Simulation summary

We ran ωB97M-V//ωB97X-D3(BJ) on the gas-phase dissociative electron attachment e⁻ + GeH3(OtBu) → GeH3 + OtBu⁻ (remark: not checked against measurements) and found that its minimum energy thermochemically required for the reaction at 0 K is 1.92 eV.
We ran B2GP-PLYP-D3(BJ)//ωB97X-D3(BJ) on the gas-phase dissociative electron attachment e⁻ + GeH2Et → GeHEt⁻ + H (remark: not checked against measurements) and found that its minimum energy thermochemically required for the reaction at 0 K is 1.56 eV.
We ran B2GP-PLYP-D3(BJ)//ωB97X-D3(BJ) on the gas-phase dissociative ionization e⁻ + RhCp(PH3) → RhCp + PH3⁺ + 2 e⁻ (remark: not checked against measurements; a ground state's spin is unsure) and found that its minimum energy thermochemically required for the reaction at 0 K is 11.38 eV.
We ran PBE0-D3(BJ)//ωB97X-D3(BJ) on the gas-phase dissociative electron attachment e⁻ + SnMe3Ph → SnMe2Ph + CH3⁻ (remark: not checked against measurements) and found that its minimum energy thermochemically required for the reaction at 0 K is 2.93 eV.
When the gas-phase ion-pair formation e⁻ + InF3(SMe2) → InF2(SMe2)⁺ + F⁻ + e⁻ is calculated with ωB97M-V//ωB97X-D3(BJ) (remark: not checked against measurements), the minimum energy thermochemically required for the reaction at 0 K is 8.62 eV.
When the gas-phase dissociative electron attachment e⁻ + SeHPh → SePh⁻ + H is calculated with CCSD(T)//ωB97X-D3(BJ) (remark: not checked against measurements), the minimum energy thermochemically required for the reaction at 0 K is 0.81 eV.
When the gas-phase dissociative ionization e⁻ + Hf(SiMe3)(OMe)3 → Hf(SiMe3)(OMe)2 + OCH3⁺ (rearranged) + 2 e⁻ is calculated with r2SCAN-D4//ωB97X-D3(BJ) (remark: not checked against measurements), the minimum energy thermochemically required for the reaction at 0 K is 12.73 eV.
When the gas-phase ion-pair formation e⁻ + SeHPh → SeH⁻ + Ph⁺ + e⁻ is calculated with ωB97M-V//ωB97X-D3(BJ) (remark: not checked against measurements), the minimum energy thermochemically required for the reaction at 0 K is 9.14 eV.
We ran B2GP-PLYP-D3(BJ)//ωB97X-D3(BJ) on the reaction PH2Cl(g) + e⁻ → PH2⁻(g) + Cl(g) (remark: not checked against measurements) and found that its minimum energy thermochemically required for the reaction at 0 K is 2.11 eV.
We ran ωB97M-V//ωB97X-D3(BJ) on dissociative electron attachment to gas-phase CoCl2(C2H4) producing CoCl2⁻ and C2H4 (remark: not checked against measurements) and found that its minimum energy thermochemically required for the reaction at 0 K is -2.00 eV.
We ran B2GP-PLYP-D3(BJ)//ωB97X-D3(BJ) on the gas-phase dissociative electron attachment e⁻ + GaCl(OiPr) → GaCl⁻ + OiPr (remark: not checked against measurements) and found that its minimum energy thermochemically required for the reaction at 0 K is 1.48 eV.
When the electron-impact fragmentation of C2H5F gas into a rearranged CH2FCH2⁺ cation and the atomic anion H⁻ (parent molecule: fluoroethane) is calculated with r2SCAN-D4//ωB97X-D3(BJ) (remark: not checked against measurements), the minimum energy thermochemically required for the reaction at 0 K is 11.22 eV.